First-principles data

Crystal  Space group  Method  Mean electron effective mass [electron masses]
C$_{10}$H$_{11}$NO$_{2}$S  P-1, No. 2  r2SCAN+rVV10  2.40